Task: estimate the r2SCAN+rVV10 with HSE06 band edges result for monolayer phosphorene in contact with platinum(111) (remark: the sheet didn't stay whole; this method failed a lab check: a barrier's change between two contacts, against spectra).
Answer: Schottky barrier to the conduction band 0.388 eV and Schottky barrier to the valence band 1.13 eV

Q: What does r2SCAN+rVV10 with HSE06 band edges give for Co₂MnSn(100)/barium zirconate (100) (remark: this method failed a lab check: a barrier's change between two metals on one substrate)?
A: The Schottky barrier to the conduction band is 1.51 eV and the Schottky barrier to the valence band is 3.17 eV.

Q: What does r2SCAN+rVV10 with HSE06 band edges give for Zr(0001) on Sr-ended SrZrO3(101) (orthorhombic perovskite structure)?
A: The Schottky barrier to the conduction band is 0.824 eV.

Q: What does r2SCAN+rVV10 with HSE06 band edges give for gold(100)/strontium stannate (010) (remark: this method failed a lab check: a barrier's change between two metals on one substrate)?
A: The Schottky barrier to the conduction band is 1.27 eV and the Schottky barrier to the valence band is 2.30 eV.

Task: estimate the r2SCAN+rVV10 with HSE06 band edges result for Ni₃Sn₄(100)/indium monosulfide (100) (remark: this method failed a lab check: a barrier's change between two metals on one substrate).
Answer: Schottky barrier to the conduction band 0.129 eV and Schottky barrier to the valence band 1.76 eV

Task: estimate the r2SCAN+rVV10 with HSE06 band edges result for FeCo(110)/yttrium scandate (001) (remark: this method failed a lab check: a barrier's change between two metals on one substrate).
Answer: Schottky barrier to the conduction band 3.11 eV and Schottky barrier to the valence band 3.19 eV

Q: What does r2SCAN+rVV10 with HSE06 band edges give for chromium(100)/zinc telluride (100), coincidence cell 2 (remark: this method failed a lab check: a barrier's change between two metals on one substrate)?
A: The Schottky barrier to the conduction band is 0.556 eV and the Schottky barrier to the valence band is 1.48 eV.

Q: What does r2SCAN+rVV10 with HSE06 band edges give for molybdenum(100)/t-ZrO₂(001), coincidence cell 2 (remark: this method failed a lab check: a barrier's change between two metals on one substrate)?
A: The Schottky barrier to the conduction band is 1.24 eV and the Schottky barrier to the valence band is 4.45 eV.

Task: estimate the r2SCAN+rVV10 with HSE06 band edges result for P63/mmc Zn(0001) on Pna21 ZnSiN2(100) (remark: this method failed a lab check: a barrier's change between two metals on one substrate).
Answer: Schottky barrier to the conduction band 2.44 eV and Schottky barrier to the valence band 2.44 eV

Task: estimate the r2SCAN+rVV10 with HSE06 band edges result for iridium(001) deposited on baddeleyite-structured zirconia(001).
Answer: Schottky barrier to the conduction band 1.87 eV

Q: What does r2SCAN+rVV10 with HSE06 band edges give for I4/mmm In(101) on Pnma YScO3(001) (remark: this method failed a lab check: a barrier's change between two metals on one substrate)?
A: The Schottky barrier to the conduction band is 2.93 eV and the Schottky barrier to the valence band is 3.37 eV.

Q: What does r2SCAN+rVV10 with HSE06 band edges give for iron(111)/cesium zirconium chloride (111) (remark: this method failed a lab check: a barrier's change between two metals on one substrate)?
A: The Schottky barrier to the conduction band is 0.542 eV and the Schottky barrier to the valence band is 4.38 eV.

Task: estimate the r2SCAN+rVV10 with HSE06 band edges result for monolayer gallium selenide in contact with zirconium nitride (100) (remark: the sheet didn't stay whole; this method failed a lab check: a barrier's change between two contacts, against spectra).
Answer: Schottky barrier to the conduction band 0.480 eV and Schottky barrier to the valence band 2.51 eV

Q: What does r2SCAN+rVV10 with HSE06 band edges give for titanium(101̄1)/rhombohedral molybdenum disulfide (0001) (remark: this method failed a lab check: a barrier's change between two metals on one substrate)?
A: The Schottky barrier to the conduction band is 0.676 eV and the Schottky barrier to the valence band is 0.735 eV.
Experiment gives Ti on MoS2 a Schottky barrier for electrons of 50 meV (multilayer flake transistor contacts, n-type).

Task: estimate the r2SCAN+rVV10 with HSE06 band edges result for HfSiS(001)/cesium hydride (100) (remark: this method failed a lab check: a barrier's change between two metals on one substrate).
Answer: Schottky barrier to the conduction band 2.78 eV and Schottky barrier to the valence band 0.444 eV

Task: estimate the r2SCAN+rVV10 with HSE06 band edges result for RuAl(110) on Sr-ended SrZrO3(010) (orthorhombic perovskite structure).
Answer: Schottky barrier to the conduction band 1.81 eV

Task: estimate the r2SCAN with hybrid band edges result for La₀.₈Sc₀.₂O₁.₅/4H-SiC (remark: a learned potential made the glass; this method failed a lab check: barrier for electrons).
Answer: electron barrier height 0.278 eV

Q: What does r2SCAN+rVV10 with HSE06 band edges give for Cu₃Au(111) deposited on tantalum pentoxide (111)?
A: The Schottky barrier to the conduction band is 1.05 eV.

Task: estimate the r2SCAN+rVV10 with HSE06 band edges result for P63/mmc Ru(0001) on P42/mnm TiO2(101) (remark: this method failed a lab check: a barrier's change between two metals on one substrate).
Answer: Schottky barrier to the conduction band 0.903 eV and Schottky barrier to the valence band 2.47 eV
Experiment gives Ru on TiO2 a Schottky barrier for electrons of 0.6 eV (in air, 400 A thick Ru film; falls to zero in hydrogen).

Task: estimate the r2SCAN+rVV10 with HSE06 band edges result for monolayer platinum diselenide in contact with palladium(100) (remark: this method failed a lab check: a barrier's change between two contacts, against spectra).
Answer: Schottky barrier to the conduction band 1.11 eV and Schottky barrier to the valence band 0.630 eV

Task: estimate the r2SCAN with HSE06 band edges result for a C₄₉-TiSi₂/InGaAs₂(110) stack (remark: this method failed a lab check: a barrier's change between two contacts on one III–V crystal; this method failed a lab check: a barrier's change between two nitrides or other such compounds on Si or Ge).
Answer: Schottky barrier to the conduction band 0.185 eV and Schottky barrier to the valence band 0.334 eV

Task: estimate the r2SCAN+rVV10 with HSE06 band edges result for titanium aluminum carbide 312 (0001)/cadmium fluoride (110) (remark: this method failed a lab check: a barrier's change between two metals on one substrate).
Answer: Schottky barrier to the conduction band 0.00867 eV and Schottky barrier to the valence band 5.22 eV

Task: estimate the r2SCAN+rVV10 with HSE06 band edges result for silver(111)/SrN₂O₆(111) (remark: this method failed a lab check: a barrier's change between two metals on one substrate).
Answer: Schottky barrier to the conduction band 0.686 eV and Schottky barrier to the valence band 5.10 eV

Task: estimate the r2SCAN+rVV10 with HSE06 band edges result for gold(100)/sodium bromide (100) (remark: this method failed a lab check: a barrier's change between two metals on one substrate).
Answer: Schottky barrier to the conduction band 2.75 eV and Schottky barrier to the valence band 2.58 eV